Calculations on La2IrAg in R-3m with optB88-vdW (remark: doubtful) yield a density of states within about 0.2 eV of the Fermi level of 0.410 states/eV per atom.

With r2SCAN, we obtain for the (100) surface of Zr<sub>2</sub>Co<sub>2</sub>Sn in Cmmm, #65 (5.8 Å thick layer) a density of states within about 0.2 eV of the Fermi level of 0.929 states/eV per atom.

With r2SCAN, we obtain for the (100) surface of Pd2AgSn8 in C2/m (8.2 Å film) a density of states within about 0.2 eV of the Fermi level of 0.444 states/eV per atom.

With HSE06, we obtain for the (010) surface of Rh<sub>5</sub>Al in Cmmm, #65 (11.4 Å thick layer) a density of states within about 0.2 eV of the Fermi level of 0.713 states/eV per atom.

With WC, we obtain for the (100) surface of MgNiSi in P4/nmm, #129 (9.6 Å thick layer) a density of states within about 0.2 eV of the Fermi level of 0.574 states/eV per atom.

Calculations on Ta3Mo in Pmma with HSE06 yield a density of states within about 0.2 eV of the Fermi level of 0.726 states/eV per atom.

Calculations on the (010) surface of BaSr2FeO5 in Immm (8.8 Å film) with r2SCAN (remark: doubtful) yield a density of states within about 0.2 eV of the Fermi level of 0.059 states/eV per atom, a spin polarisation near the Fermi level of -31.65 % and a largest spin moment on one atom of 3.826 μB.

With r2SCAN, we obtain for the (010) surface of TiNb<sub>2</sub>Mo<sub>6</sub> in P-1, #2 (13.3 Å thick layer) a density of states within about 0.2 eV of the Fermi level of 0.780 states/eV per atom.

Calculations on the (010) surface of Ni<sub>5</sub>Si in Cmmm, #65 (15.3 Å thick layer) with PBEsol yield a density of states within about 0.2 eV of the Fermi level of 1.165 states/eV per atom, a spin polarisation near the Fermi level of -23.80 % and a largest spin moment on one atom of 0.227 μB.

Calculations on TaMo<sub>2</sub>C in P6<sub>3</sub>/mmc, #194 with r2SCAN yield a density of states within about 0.2 eV of the Fermi level of 0.691 states/eV per atom.

Calculations on the (110) surface of La<sub>2</sub>CrGa<sub>6</sub> in Fm-3m, #225 (12.6 Å thick layer) with HSE06 (remark: not the ground state) yield a density of states within about 0.2 eV of the Fermi level of 0.380 states/eV per atom, a spin polarisation near the Fermi level of 1.00 % and a largest spin moment on one atom of 3.958 μB.

With LDA, we obtain for a (001) surface slab of Ca<sub>2</sub>In<sub>2</sub>Bi<sub>3</sub> (thickness ≈ 10 Å, indexed as {0001} in the underlying hexagonal cell, Tl substituted for the outermost In) a density of states within about 0.2 eV of the Fermi level of 0.371 states/eV per atom.

Calculations on the (101) surface of Fe2Co4CGe2 in I4/mmm (12.4 Å film) with PBEsol (remark: doubtful) yield a density of states within about 0.2 eV of the Fermi level of 0.939 states/eV per atom, a spin polarisation near the Fermi level of -16.90 % and a largest spin moment on one atom of 2.057 μB.

With r²SCAN+D3(BJ), we obtain for a 2D sheet of Sr<sub>2</sub>FeO<sub>3</sub>Br in P4/nmm, #129 (2L) a density of states within about 0.2 eV of the Fermi level of 0.072 states/eV per atom, a spin polarisation near the Fermi level of -14.98 % and a largest spin moment on one atom of 3.995 μB.

With r2SCAN, we obtain for Ca<sub>2</sub>Ir<sub>2</sub>Ni in Immm, #71 a density of states within about 0.2 eV of the Fermi level of 0.491 states/eV per atom.

With HSE06, we obtain for the (311) surface of W in Pm-3n (5.9 Å film) a density of states within about 0.2 eV of the Fermi level of 0.641 states/eV per atom.

Calculations on the (100) surface of Pd2Au3In8 in Cmmm (9.2 Å film) with LDA yield a density of states within about 0.2 eV of the Fermi level of 0.410 states/eV per atom.

With HSE06, we obtain for the (100) surface of CaZnAl in Imm2, #44 (9.0 Å thick layer) (remark: doubtful) a density of states within about 0.2 eV of the Fermi level of 0.482 states/eV per atom.

Calculations on TiCu<sub>3</sub> in P6<sub>3</sub>/mmc, #194 with v2-sregTM yield a density of states within about 0.2 eV of the Fermi level of 0.974 states/eV per atom.

With r2SCAN, we obtain for the (10-10) surface of Ni5Al in P-62m (14.9 Å film) a density of states within about 0.2 eV of the Fermi level of 1.032 states/eV per atom, a spin polarisation near the Fermi level of -54.45 % and a largest spin moment on one atom of 0.694 μB.

Calculations on the (101) surface of Sc8InS4 in I4/m (3.4 Å film) with r2SCAN yield a density of states within about 0.2 eV of the Fermi level of 1.268 states/eV per atom.

Calculations on the (001) surface of Rh8Sn in I4/mmm (3.8 Å film) with PBEsol yield a density of states within about 0.2 eV of the Fermi level of 2.107 states/eV per atom.

With PBEsol, we obtain for the (100) surface of HfTi<sub>2</sub>Ga<sub>2</sub> in P4/mbm, #127 (3.6 Å thick layer) a density of states within about 0.2 eV of the Fermi level of 1.355 states/eV per atom.

Calculations on the (11-20) surface of PdNiCu<sub>2</sub> in R-3m, #166 (7.8 Å thick layer) with HSE06 yield a density of states within about 0.2 eV of the Fermi level of 0.228 states/eV per atom, a spin polarisation near the Fermi level of 9.25 % and a largest spin moment on one atom of 0.961 μB.

Calculations on a (100) film of SrAu4ZnIn (about 7 Å thick, with Pt for the outermost Au) with r2SCAN yield a density of states within about 0.2 eV of the Fermi level of 0.439 states/eV per atom.

Calculations on the (10-10) surface of Nb4V2Mo3 in P-3m1 (11.6 Å film) with PBEsol yield a density of states within about 0.2 eV of the Fermi level of 1.056 states/eV per atom.

With MS-PBEl, we obtain for the (11-20) surface of ordered YTe<sub>0.5</sub>S<sub>0.5</sub> in R3m, #160 (7.9 Å thick layer) a density of states within about 0.2 eV of the Fermi level of 0.656 states/eV per atom.

Calculations on the (11-20) surface of RuRh2Pd in R-3m (4.0 Å film) with HSE06 yield a density of states within about 0.2 eV of the Fermi level of 0.786 states/eV per atom.

With PBEsol, we obtain for a (110) surface slab of LaPt (roughly 13 Å in thickness, outermost La sites occupied by Gd) a density of states within about 0.2 eV of the Fermi level of 0.817 states/eV per atom, a spin polarisation near the Fermi level of -34.76 % and a largest spin moment on one atom of 6.907 μB.

With v2-sregTM, we obtain for the (101) surface of Sr2Ag in I4/mcm (10.5 Å film) a density of states within about 0.2 eV of the Fermi level of 0.907 states/eV per atom.

With r²SCAN+rVV10, we obtain for the (100) surface of ZrIrAs in Imm2, #44 (8.3 Å thick layer) a density of states within about 0.2 eV of the Fermi level of 0.438 states/eV per atom.

With PBEsol, we obtain for the (110) surface of Nb<sub>5</sub>W<sub>3</sub> in P4/mmm, #123 (4.5 Å thick layer) a density of states within about 0.2 eV of the Fermi level of 1.372 states/eV per atom.